At the r2SCAN meta-GGA level, Sc3GaAl3 (Imm2) shows a net magnetic moment of 0.14 μB per atom.

According to r2SCAN meta-GGA, Fe$_6$Pd$_{12}$Pt (R$\bar{3}$) has a net magnetic moment of 1.25 μB per atom.